{"formula": "rock-salt NaF", "sg": "Fm-3m", "lab value": "band gap 11.5 eV (approximate value)", "xc": "DFT (PBEsol)", "computed bandgap energy [eV]": 6.0}
{"formula": "SiWO5", "sg": "I4mm", "case": "under an applied pressure of 10 GPa", "xc": "DFT (PBEsol)", "computed bandgap energy [eV]": 1.8}